{"formula": "Au7CuPd", "sg": "P312", "xc": "PET-OMAD-S (machine-learned potential)", "atomic volume [Å³ per atom]": 16.1}
{"formula": "PdPt2Sb2", "sg": "R-3m", "xc": "r2SCAN+SOC", "density of states within about 0.2 eV of the Fermi energy [states/eV per atom]": 0.368}
{"formula": "PtRu5", "sg": "P-62m", "xc": "HSE", "density of states within about 0.4 eV of the Fermi energy [states/eV per atom]": 0.698}
{"formula": "Al5Ti2", "sg": "I4/mmm", "case": "neutral Al-on-Ti antisite (Al_Ti), supercell of 35 atoms, under titanium-rich conditions", "xc": "TPSS", "remark": "doubtful: it includes the strain energy of another functional's geometry", "formation energy E_f [eV]": -0.25}
{"formula": "NiPtRh2", "sg": "P4/mmm", "case": "Co-on-Ni substitution (Co_Ni), substitution level 1/8", "xc": "GGA-PBEsol", "density of states within about 0.4 eV of the Fermi energy [states/eV per atom]": 1.410, "DOS spin polarization near EF [%]": -15.73, "net spin magnetic moment per cell [μ_B]": 14.85, "largest local spin magnetic moment μ_spin [μ_B]": 1.968}
{"formula": "N4UW", "sg": "P4/mmm", "xc": "HSE", "density of states within about 0.4 eV of the Fermi energy [states/eV per atom]": 0.154}
{"formula": "HfS4Se4Sn3", "sg": "Cm", "case": "free-standing 2D crystal, 2 monolayers", "xc": "TM", "ionization energy [eV]": 6.27}
{"formula": "Al3AuGe2Y3", "sg": "P31m", "xc": "r²SCAN", "density of states within about 0.4 eV of the Fermi energy [states/eV per atom]": 0.413}
{"formula": "Ba2TlPCl2", "sg": "P-6m2", "case": "(11-20) surface, 6.7 Å film", "xc": "GGA-PBEsol", "E_vac − E_CBM [eV]": 2.57}
{"formula": "LiNaO4Ru2", "sg": "Fdd2", "xc": "PBEsol+DMFT", "largest persistent d-electron local moment in the paramagnet [μ_B]": 0.270, "largest instantaneous d-shell magnetic moment [μ_B]": 1.367, "mass enhancement factor": 1.359}
{"formula": "BaBeHP", "sg": "P3m1", "case": "(11-20) surface plane, 17.9-Å-thick slab", "xc": "rVV10+SOC", "calculated Eg [eV]": 1.38}
{"formula": "Au2AgZn4", "sg": "R-3m", "xc": "r2SCAN+SOC", "density of states within about 0.2 eV of the Fermi energy [states/eV per atom]": 0.259}
{"formula": "Zr6PdBi2", "sg": "P31m", "xc": "optB88-vdW", "density of states within about 0.4 eV of the Fermi energy [states/eV per atom]": 0.817}
{"formula": "Ga2Al2AsSb3", "sg": "C2", "xc": "HSE", "calculated largest gap near EF [eV]": 1.313, "calculated HOMO-LUMO energy gap ΔEHL [eV]": 1.313}
{"formula": "Al3Ga2P3Sb2", "sg": "Cm", "case": "Mg-on-Ga substitution (Mg_Ga) (site 1 of 2), substitution level 1/6", "xc": "r²SCAN", "energy of substitution [eV]": -0.03}
{"formula": "Cl6LiRb2Ti", "sg": "P-3m1", "case": "(10-10) surface plane, 6.0-Å-thick slab", "xc": "HSE", "surface energy per unit area [J/m^2]": 0.10}